Crystal, Symmetry, System, Functional, Remark, Formation enthalpy [eV]
zinc blende ZnS, -, "neutral Zn vacancy (VZn), S-rich limit, 32-atom supercell", GGA-PBEsol, doubtful: it includes the strain energy of another functional's geometry, 2.23
GeSiO4, P2/c, "neutral Ge vacancy (VGe), pure-element reservoirs, 24-atom supercell", PBE+D3, doubtful: it includes the strain energy of another functional's geometry, 9.52
silver lead oxide Ag5Pb2O6, P-31m, "neutral Ag on the Pb site (AgPb), pure-element reservoirs, 26-atom supercell", GGA-PBE, -, 2.95
kochkarite (PbBi4Te7), -, "neutral Bi vacancy (VBi) (site 2 of 2), pure-element reservoirs, 36-atom supercell", LDA, doubtful: it includes the strain energy of another functional's geometry, 2.87